Computed values

GGA-PBEsol run on As₂CuMg₂ in P3m1 finished: D_calc = 4.62 g/cc, N(E_F) = 0.36 per eV per atom
GGA-PBE run on A15 Nb₃Os in Pm3̄n finished: D_calc = 11.33 g/cc, decomposition energy ΔE_d (compound minus competing phases) = -105 meV/atom, energy of cohesion = 7.61 eV per atom, N(E_F) = 0.72 per eV per atom; vs measured: density = 11.59 g/cm³
GGA-PBE run on CsInS₆Sn₂ in P3̄1m finished: D_calc = 3.54 g/cc, decomposition energy ΔE_d (compound minus competing phases) = -36 meV/atom, energy of cohesion = 3.43 eV per atom; vs measured: CsInS6Sn2 (trigonal): density = 3.681 g/cm³ (calculated from X-ray cell)
r²SCAN run on BaCs₂S₂ in Ibam finished: D_calc = 3.48 g/cc, decomposition energy ΔE_d (compound minus competing phases) = 118 meV/atom, energy of cohesion = 3.45 eV per atom
r2SCAN+rVV10 run on Al₃O₈RbTe in R3̄m finished: D_calc = 3.58 g/cc, decomposition energy ΔE_d (compound minus competing phases) = 122 meV/atom, energy of cohesion = 5.32 eV per atom
r²SCAN run on AuCl₃Li₂ in R3̄m finished: D_calc = 4.44 g/cc, energy of cohesion = 3.22 eV per atom
r²SCAN run on CaN₂Zn₂ in P6₃/mmc finished: D_calc = 5.36 g/cc, decomposition energy ΔE_d (compound minus competing phases) = 42 meV/atom, energy of cohesion = 3.42 eV per atom
GGA-PBEsol run on Ag2CoF5 in C2/c finished: D_calc = 6.01 g/cc